Calculated properties

compound & case & functional & remark & result \\
\hline
gaseous Al(SiH3)⁺ & doublet, cation of: (silyl)aluminium & ωB97X-D3(BJ) & - & zero-point energy 0.650 eV; lowest harmonic vibrational wavenumber 280 cm^-1; highest vibrational frequency in the harmonic approximation 2308 cm^-1 \\
gaseous RuHF & name: fluorohydridoruthenium & ωB97X-D3(BJ) & a ground state's spin is unsure & zero-point energy 0.170 eV \\
gaseous MoO2⁻ & quartet, anion of: molybdenum dioxide & ωB97X-D3(BJ) & - & zero-point energy 0.130 eV \\
gaseous TaCl4I & name: tetrachloroiodotantalum & ωB97X-D3(BJ) & - & zero-point energy 0.165 eV; lowest harmonic vibrational wavenumber 50 cm^-1; highest vibrational frequency in the harmonic approximation 421 cm^-1 \\
gaseous GeCl3(OSiMe3)⁺ & doublet, cation of: trichloro(trimethylsiloxy)germane & ωB97X-D3(BJ) & - & zero-point energy 3.220 eV \\
gaseous CoCp(OH2)⁺ & quartet, cation of: aqua(cyclopentadienyl)cobalt & ωB97X-D3(BJ) & - & zero-point energy 2.967 eV \\
gaseous Zr(NEt2)4⁻ & doublet, anion of: tetrakis(diethylamido)zirconium & ωB97X-D3(BJ) & more diffuse functions might bind the anion more; the ion is at best metastable & zero-point energy 15.018 eV \\
gaseous Rh(thd)(CO)2⁻ & doublet, anion of: dicarbonyl(2,2,6,6-tetramethyl-3,5-heptanedionato)rhodium & ωB97X-D3(BJ) & - & zero-point energy 8.095 eV \\
gaseous SnCl3(NC4H8) & name: trichloro(pyrrolidino)tin & ωB97X-D3(BJ) & - & zero-point energy 3.373 eV \\
gaseous In(SiMe3)Cl2⁺ & doublet, cation of: dichloro(trimethylsilyl)indium & ωB97X-D3(BJ) & - & zero-point energy 3.086 eV \\
gaseous Ge(vinyl)⁺ & singlet, cation of: vinylgermanium & ωB97X-D3(BJ) & - & zero-point energy 1.112 eV; lowest harmonic vibrational wavenumber 149 cm^-1; highest vibrational frequency in the harmonic approximation 3258 cm^-1 \\
gaseous SeMe(iPr) & name: isopropyl(methyl)selenium & ωB97X-D3(BJ) & - & zero-point energy 3.603 eV \\
gaseous SiF(NH2)⁺ & doublet, cation of: amidofluorosilicon & ωB97X-D3(BJ) & - & zero-point energy 0.790 eV; lowest harmonic vibrational wavenumber 268 cm^-1; highest vibrational frequency in the harmonic approximation 3626 cm^-1 \\
gaseous ReO2⁻ & triplet, anion of: rhenium dioxide & ωB97X-D3(BJ) & - & zero-point energy 0.134 eV \\
gaseous GeCl(OMe) & name: chloro(methoxo)germanium & ωB97X-D3(BJ) & - & zero-point energy 1.178 eV; lowest harmonic vibrational wavenumber 20 cm^-1; highest vibrational frequency in the harmonic approximation 3144 cm^-1 \\
gaseous AlOCl & name: chlorooxoaluminium & ωB97X-D3(BJ) & - & zero-point energy 0.126 eV \\
gaseous ZnH(CF3)⁺ & doublet, cation of: hydrido(trifluoromethyl)zinc & ωB97X-D3(BJ) & - & zero-point energy 0.518 eV; lowest harmonic vibrational wavenumber 108 cm^-1; highest vibrational frequency in the harmonic approximation 1945 cm^-1 \\
gaseous W(CF3)Cl5 & name: pentachloro(trifluoromethyl)tungsten & ωB97X-D3(BJ) & - & zero-point energy 0.581 eV \\
gaseous GaCl2(SMe)⁻ & doublet, anion of: dichloro(methanethiolato)gallium & ωB97X-D3(BJ) & - & zero-point energy 1.121 eV; lowest harmonic vibrational wavenumber 58 cm^-1; highest vibrational frequency in the harmonic approximation 3148 cm^-1 \\
gaseous c-C5HF7 & name: 1,3,3,4,4,5,5-heptafluorocyclopentene & ωB97X-D3(BJ) & - & zero-point energy 1.701 eV \\
gaseous GaBr⁻ & doublet, anion of: gallium monobromide & ωB97X-D3(BJ) & - & zero-point energy 0.012 eV; harmonic frequency 189 cm^-1 \\
gaseous ZnMe(NCO)⁻ & doublet, anion of: (isocyanato)(methyl)zinc & ωB97X-D3(BJ) & - & zero-point energy 1.269 eV; lowest harmonic vibrational wavenumber 36 cm^-1; highest vibrational frequency in the harmonic approximation 3112 cm^-1 \\
gaseous Si(NH2)(OMe)3 & name: aminotrimethoxysilane & ωB97X-D3(BJ) & - & zero-point energy 4.234 eV \\
gaseous OsOCl4⁺ & doublet, cation of: tetrachlorooxoosmium & ωB97X-D3(BJ) & - & zero-point energy 0.254 eV; lowest harmonic vibrational wavenumber 40 cm^-1; highest vibrational frequency in the harmonic approximation 1143 cm^-1 \\